Q: What does r2SCAN meta-GGA give for Lu2Hf2O7 (C2/m)?
A: The density is 7.92 g/cm³, the energy above competing phases is 129 meV/atom and the cohesive energy is 7.47 eV/atom.
Experiment gives Lu2Hf2O7 (defect-fluorite, Fm-3m) a density of 9.95 g/cm³.

Q: What does r2SCAN meta-GGA give for Tl2Ni3S4 (Fmmm)?
A: The density is 6.33 g/cm³, the energy above competing phases is -15 meV/atom and the cohesive energy is 3.81 eV/atom.

Task: estimate the r2SCAN+rVV10 result for Tl2PbS2 (P-3m1).
Answer: density 7.90 g/cm³, energy above competing phases 6 meV/atom, cohesive energy 3.31 eV/atom and states at Fermi level 0.01 per eV per atom

Task: estimate the r2SCAN+rVV10 result for Mg2InSbN4 (Pmn21).
Answer: density 5.12 g/cm³, energy above competing phases -1 meV/atom and cohesive energy 4.03 eV/atom

Q: What does r2SCAN meta-GGA give for Hg3SeS2 (C2)?
A: The density is 7.85 g/cm³, the energy above competing phases is 3 meV/atom and the cohesive energy is 1.88 eV/atom.

Q: What does r2SCAN meta-GGA give for Hf4AlC3 (P63/mmc)?
A: The density is 11.07 g/cm³, the energy above competing phases is 0 meV/atom, the cohesive energy is 7.43 eV/atom and the states at Fermi level is 0.16 per eV per atom.

Q: What does r2SCAN meta-GGA give for Rh2AuSn4 (R-3m)?
A: The density is 9.93 g/cm³, the energy above competing phases is 8 meV/atom, the cohesive energy is 4.27 eV/atom and the states at Fermi level is 0.38 per eV per atom.

Q: What does r2SCAN meta-GGA give for AgHg2AlTe4 (I-42m)?
A: The density is 6.59 g/cm³, the energy above competing phases is 2 meV/atom and the cohesive energy is 2.37 eV/atom.

Q: What does r2SCAN meta-GGA give for PrIrAl6 (P4/mmm)?
A: The density is 5.37 g/cm³, the energy above competing phases is 37 meV/atom and the states at Fermi level is 0.30 per eV per atom.

Task: estimate the r2SCAN+rVV10 result for Mn2CoB2 (Cmmm).
Answer: density 6.94 g/cm³, energy above competing phases 44 meV/atom, cohesive energy 5.29 eV/atom and states at Fermi level 0.34 per eV per atom

Task: estimate the r2SCAN+rVV10 result for Rb3SmP2S8 (P21).
Answer: density 3.25 g/cm³ and energy above competing phases -47 meV/atom

Task: estimate the r2SCAN meta-GGA result for Mg5Ni9P7 (P-6).
Answer: density 5.36 g/cm³, energy above competing phases 3 meV/atom, cohesive energy 4.17 eV/atom and states at Fermi level 0.48 per eV per atom

Q: What does r2SCAN meta-GGA give for Mg4Ag5In (R-3m)?
A: The density is 6.81 g/cm³, the energy above competing phases is 0 meV/atom, the cohesive energy is 2.55 eV/atom and the states at Fermi level is 0.24 per eV per atom.

Q: What does r2SCAN+rVV10 give for Na5UO2(HSO4)(SO4)3·H2O (P-1)?
A: The density is 3.40 g/cm³, the energy above competing phases is 0 meV/atom and the cohesive energy is 4.61 eV/atom.

Task: estimate the r2SCAN meta-GGA result for Ti3Zn (P63/mmc) (non-spin-polarized).
Answer: density 5.38 g/cm³, cohesive energy 3.97 eV/atom and states at Fermi level 1.566 per eV per atom

Task: estimate the r2SCAN meta-GGA result for Mg2Pb (Fm-3m).
Answer: density 5.33 g/cm³ and cohesive energy 2.25 eV/atom
Measurements on Mg2Pb (Fm-3m) find a density of 5.1 g/cm³ (antifluorite).

Q: What does r2SCAN+rVV10 give for Ca2SiS4 (Pnma)?
A: The density is 2.30 g/cm³, the energy above competing phases is -33 meV/atom and the cohesive energy is 4.86 eV/atom.

Task: estimate the r2SCAN meta-GGA result for post-perovskite CaPtO3.
Answer: density 8.23 g/cm³, energy above competing phases -16 meV/atom and cohesive energy 5.05 eV/atom

Task: estimate the r2SCAN meta-GGA result for CrTaO4 (I41md).
Answer: density 7.56 g/cm³, energy above competing phases -18 meV/atom and cohesive energy 6.61 eV/atom

Q: What does HSE06 hybrid DFT give for Zn4Fe4CrRh3O16 (C2/m)?
A: The density is 6.09 g/cm³ and the energy above competing phases is 0 meV/atom.

Task: estimate the r2SCAN+rVV10 result for Zr6CoAs2 (P-62m).
Answer: density 7.27 g/cm³, energy above competing phases 9 meV/atom, cohesive energy 6.02 eV/atom and states at Fermi level 0.77 per eV per atom

Q: What does rev-vdW-DF2 give for Sb7(PF6)F34 (P-1)?
A: The density is 3.89 g/cm³ and the energy above competing phases is 16 meV/atom.

Q: What does r2SCAN meta-GGA give for FeCo4Al (P3m1)?
A: The density is 7.75 g/cm³, the energy above competing phases is 36 meV/atom, the cohesive energy is 4.75 eV/atom and the states at Fermi level is 0.63 per eV per atom.

Q: What does rev-vdW-DF2 give for MgAl2S4 (R-3m)?
A: The density is 2.37 g/cm³ and the energy above competing phases is 42 meV/atom.

Task: estimate the HSEsol result for Sc16InGe7Se32 (P-43m).
Answer: density 4.58 g/cm³ and energy above competing phases 97 meV/atom

Q: What does r2SCAN+rVV10 give for NaMgSb (P4/nmm)?
A: The density is 3.47 g/cm³, the energy above competing phases is -123 meV/atom and the cohesive energy is 2.56 eV/atom.

Q: What does r2SCAN+rVV10 give for SrCaTbBiO6 (P-1)?
A: The density is 6.86 g/cm³ and the energy above competing phases is 5 meV/atom.

Q: What does r2SCAN meta-GGA give for LaCeNiPt (Amm2)?
A: The density is 9.41 g/cm³, the energy above competing phases is 93 meV/atom, the cohesive energy is 5.30 eV/atom and the states at Fermi level is 1.36 per eV per atom.

Q: What does r2SCAN meta-GGA give for HgIn2GeN4 (I-42m)?
A: The density is 7.99 g/cm³, the energy above competing phases is 181 meV/atom, the cohesive energy is 3.46 eV/atom and the states at Fermi level is 0.00 per eV per atom.

Task: estimate the r2SCAN meta-GGA result for MgCd2Se2S (Cmc21).
Answer: density 4.55 g/cm³, energy above competing phases 34 meV/atom and cohesive energy 3.01 eV/atom

Task: estimate the r2SCAN meta-GGA result for Pt2Ag (P-3m1).
Answer: density 17.48 g/cm³, energy above competing phases 34 meV/atom, cohesive energy 4.75 eV/atom and states at Fermi level 0.94 per eV per atom

Q: What does r2SCAN meta-GGA give for Nb16Mo8Cr8H (Amm2) (non-spin-polarized)?
A: The density is 8.78 g/cm³, the cohesive energy is 5.29 eV/atom and the states at Fermi level is 0.559 per eV per atom.